First-principles data

[r2SCAN+rVV10 shifted to the HSE06 gap] BaCa2ZnSe4 (Cmcm): onset of direct absorption at 1 per μm = 3.14 eV, computed onset above band gap = 0.56 eV, onset of direct absorption at 10 per μm = 3.94 eV, direct absorption at 589 nm = 0.00 per μm, efficiency of an ideal solar cell 0.5 μm thick by direct absorption = 2.9 %
[r2SCAN shifted to the HSE06 gap] EuLiF4 (I41/a): onset of direct absorption at 1 per μm = 5.43 eV, computed onset above band gap = 0.00 eV, onset of direct absorption at 10 per μm = 6.92 eV, direct absorption at 589 nm = 0.00 per μm, efficiency of an ideal solar cell 0.5 μm thick by direct absorption = 0.0 %
[r2SCAN+U shifted to the HSE06 gap] SrFeTi(PO4)3 (R3c): onset of direct absorption at 1 per μm = 4.20 eV, computed onset above band gap = 0.15 eV, onset of direct absorption at 10 per μm = 4.35 eV, direct absorption at 589 nm = 0.00 per μm, efficiency of an ideal solar cell 0.5 μm thick by direct absorption = 0.0 %
[r2SCAN shifted to the HSE06 gap] ThNa2K2O4 (C2/m): onset of direct absorption at 1 per μm = 3.43 eV, computed onset above band gap = 0.08 eV, onset of direct absorption at 10 per μm = 4.76 eV, direct absorption at 589 nm = 0.00 per μm, efficiency of an ideal solar cell 0.5 μm thick by direct absorption = 1.4 %
[r2SCAN+rVV10 shifted to the HSE06 gap] C14H12CuN4O4 (C2/c): onset of direct absorption at 1 per μm = 4.72 eV, computed onset above band gap = 0.66 eV, onset of direct absorption at 10 per μm = 4.95 eV, direct absorption at 589 nm = 0.00 per μm, efficiency of an ideal solar cell 0.5 μm thick by direct absorption = 0.0 %
[r2SCAN+rVV10 shifted to the HSE06 gap] darapskite (Na3(NO3)(SO4)·H2O): onset of direct absorption at 1 per μm = 5.22 eV, computed onset above band gap = 0.04 eV, onset of direct absorption at 10 per μm = 6.55 eV, direct absorption at 589 nm = 0.00 per μm, efficiency of an ideal solar cell 0.5 μm thick by direct absorption = 0.0 %
[r2SCAN shifted to the HSE06 gap] Al2MgSi6O16 (P1): onset of direct absorption at 1 per μm = 7.37 eV, computed onset above band gap = 0.76 eV, onset of direct absorption at 10 per μm = 8.81 eV, direct absorption at 589 nm = 0.00 per μm, efficiency of an ideal solar cell 0.5 μm thick by direct absorption = 0.0 %
[r2SCAN+rVV10 shifted to the HSE06 gap] C12H12NO2P (P21): onset of direct absorption at 1 per μm = 4.94 eV, computed onset above band gap = 0.02 eV, onset of direct absorption at 10 per μm = 5.30 eV, direct absorption at 589 nm = 0.00 per μm, efficiency of an ideal solar cell 0.5 μm thick by direct absorption = 0.0 %
[r2SCAN+rVV10 shifted to the HSE06 gap] Os(NH3)4(NO)Cl3 (I4mm): onset of direct absorption at 1 per μm = 4.37 eV, computed onset above band gap = 0.46 eV, onset of direct absorption at 10 per μm = 4.50 eV, direct absorption at 589 nm = 0.00 per μm, efficiency of an ideal solar cell 0.5 μm thick by direct absorption = 0.0 %
[r2SCAN+rVV10 shifted to the HSE06 gap] Rb2SmAcSe4 (P2/m) (remark: 4f levels left out): onset of direct absorption at 1 per μm = 3.22 eV, computed onset above band gap = 0.30 eV, onset of direct absorption at 10 per μm = 3.47 eV, direct absorption at 589 nm = 0.00 per μm, efficiency of an ideal solar cell 0.5 μm thick by direct absorption = 2.6 %
[r2SCAN+U+rVV10 shifted to the HSE06 gap] InMn2KCl8 (C2/m): onset of direct absorption at 1 per μm = 4.15 eV, computed onset above band gap = 0.35 eV, onset of direct absorption at 10 per μm = 4.79 eV, direct absorption at 589 nm = 0.00 per μm, efficiency of an ideal solar cell 0.5 μm thick by direct absorption = 0.0 %
[r2SCAN shifted to the HSE06 gap] CsNpF6 (R-3): onset of direct absorption at 1 per μm = 6.38 eV, computed onset above band gap = 2.88 eV, onset of direct absorption at 10 per μm = 6.68 eV, direct absorption at 589 nm = 0.00 per μm, efficiency of an ideal solar cell 0.5 μm thick by direct absorption = 0.1 %
[r2SCAN shifted to the HSE06 gap with spin–orbit coupling] tetragonal strontium bismuth tantalum oxide: onset of direct absorption at 1 per μm = 3.67 eV, computed onset above band gap = 0.51 eV, onset of direct absorption at 10 per μm = 4.30 eV, direct absorption at 589 nm = 0.00 per μm, efficiency of an ideal solar cell 0.5 μm thick by direct absorption = 0.6 %
[r2SCAN shifted to the HSE06 gap] Sr2NpO6H (P1): onset of direct absorption at 1 per μm = 3.14 eV, computed onset above band gap = 0.06 eV, onset of direct absorption at 10 per μm = 3.87 eV, direct absorption at 589 nm = 0.00 per μm, efficiency of an ideal solar cell 0.5 μm thick by direct absorption = 2.6 %
[r2SCAN+rVV10 shifted to the HSE06 gap] K3AsBr6 (P21/c): onset of direct absorption at 1 per μm = 3.95 eV, computed onset above band gap = 0.08 eV, onset of direct absorption at 10 per μm = 4.03 eV, direct absorption at 589 nm = 0.00 per μm, efficiency of an ideal solar cell 0.5 μm thick by direct absorption = 0.0 %
[r2SCAN+rVV10 shifted to the HSE06 gap] TcLiO2F4 (P-421m): onset of direct absorption at 1 per μm = 4.23 eV, computed onset above band gap = 0.05 eV, onset of direct absorption at 10 per μm = 4.25 eV, direct absorption at 589 nm = 0.00 per μm, efficiency of an ideal solar cell 0.5 μm thick by direct absorption = 0.0 %
[r2SCAN+rVV10 shifted to the HSE06 gap] C8H15ClFNO4 (P-1): onset of direct absorption at 1 per μm = 6.27 eV, computed onset above band gap = 0.02 eV, onset of direct absorption at 10 per μm = 7.45 eV, direct absorption at 589 nm = 0.00 per μm, efficiency of an ideal solar cell 0.5 μm thick by direct absorption = 0.0 %
[r2SCAN shifted to the HSE06 gap] Na2RbSbF6 (R3): onset of direct absorption at 1 per μm = 6.03 eV, computed onset above band gap = 0.07 eV, onset of direct absorption at 10 per μm = 6.18 eV, direct absorption at 589 nm = 0.00 per μm, efficiency of an ideal solar cell 0.5 μm thick by direct absorption = 0.0 %
[r2SCAN+rVV10 shifted to the HSE06 gap] alpha-elemental sulfur: onset of direct absorption at 1 per μm = 3.39 eV, computed onset above band gap = 0.39 eV, onset of direct absorption at 10 per μm = 3.86 eV, direct absorption at 589 nm = 0.00 per μm, efficiency of an ideal solar cell 0.5 μm thick by direct absorption = 1.7 %
[r2SCAN shifted to the HSE06 gap] NaB4O8H5F2 (P-1): onset of direct absorption at 1 per μm = 8.76 eV, computed onset above band gap = 0.62 eV, onset of direct absorption at 10 per μm = 9.90 eV, direct absorption at 589 nm = 0.00 per μm, efficiency of an ideal solar cell 0.5 μm thick by direct absorption = 0.0 %
[r2SCAN+rVV10 shifted to the HSE06 gap] C4H6Ag2F6O7S2 (P-1): onset of direct absorption at 1 per μm = 5.61 eV, computed onset above band gap = 0.84 eV, onset of direct absorption at 10 per μm = 7.34 eV, direct absorption at 589 nm = 0.00 per μm, efficiency of an ideal solar cell 0.5 μm thick by direct absorption = 0.0 %
[r2SCAN shifted to the HSE06 gap with spin–orbit coupling] LiICl6 (C2/m): onset of direct absorption at 1 per μm = 2.78 eV, computed onset above band gap = 0.19 eV, onset of direct absorption at 10 per μm = 2.82 eV, direct absorption at 589 nm = 0.00 per μm, efficiency of an ideal solar cell 0.5 μm thick by direct absorption = 6.8 %
[r2SCAN shifted to the HSE06 gap] CaMg6ZnO8 (P4/mmm): onset of direct absorption at 1 per μm = 5.21 eV, computed onset above band gap = 0.68 eV, onset of direct absorption at 10 per μm = 5.93 eV, direct absorption at 589 nm = 0.00 per μm, efficiency of an ideal solar cell 0.5 μm thick by direct absorption = 0.0 %
[r2SCAN+rVV10 shifted to the HSE06 gap] Ra2OAtF (C2/m): onset of direct absorption at 1 per μm = 3.82 eV, computed onset above band gap = 0.37 eV, onset of direct absorption at 10 per μm = 4.91 eV, direct absorption at 589 nm = 0.00 per μm, efficiency of an ideal solar cell 0.5 μm thick by direct absorption = 0.3 %